Simulation summary

At the r2SCAN level, orthorhombic Al2ZrO5 (Cmcm, orthorhombic) (-0.5% (001) biaxial strain) shows an elastic strain energy of 0.547 meV atom⁻¹ and a mean in-plane stress (negative in compression) of -1.587 GPa.

According to PBEsol, BaNiO3 (P63mc) (+1.6% uniaxial strain along [1-100]) (remark: doubtful) has an average electronic part of the relative permittivity of 6.287 and a directionally averaged long-wavelength refractive index of 2.507.

At the r²SCAN+SOC level, tetragonal NbRhPtZn (I-4m2, tetragonal) shows a formation energy from the elements of -0.6 eV atom⁻¹.

According to vdW-DF3-opt1, monoclinic ordered Ge0.5Sn0.5S0.5Se0.5 (Cm, monoclinic) has a calculated lowest direct bandgap of 0.747 eV.

At the r²SCAN+D3(BJ) level, orthorhombic BaO4Br2 (Ccce, orthorhombic) shows a calculated energy band gap of 2.0 eV.

At the HSE06 level, hexagonal Cd2PbS3 (P6_3mc, hexagonal) (remark: without LO-TO splitting) shows a highest phonon wavenumber at q = 0 (without LO–TO splitting) of 295 cm-1.

According to r²SCAN+D3(BJ)+SOC, BiSeBr (P63mc) (+1.5% biaxial strain in the (0001) plane) has an elastic strain energy of 2.729 meV atom⁻¹ and a mean in-plane stress (negative in compression) of 0.905 GPa.

At the r2SCAN level, tetragonal Rb3CdH5 (I4/mcm, tetragonal) shows a V/N of 21 Å³ per atom.

At the r²SCAN+D3(BJ) level, trigonal ordered GaTe0.75Se0.25 (P3m1, trigonal) shows a V/N of 29 Å³ per atom.

According to vdW-DF-cx, SrZnO2 (P3121) (remark: without LO-TO splitting) has a highest phonon wavenumber at q = 0 (without LO–TO splitting) of 635 cm-1.

According to optPBE-vdW, Ta2Zr2GeSi (P4mm) has an electronic DOS in a window of about ±0.2 eV centered on the Fermi energy of 0.685 states/eV per atom.

At the OFR2 level, Y2Ni2Ga (Immm) (+1.5% biaxial strain in the (001) plane) shows an electronic DOS in a window of about ±0.2 eV centered on the Fermi energy of 0.671 states/eV per atom, an elastic strain energy of 3.708 meV atom⁻¹ and a mean in-plane stress (negative in compression) of 2.309 GPa.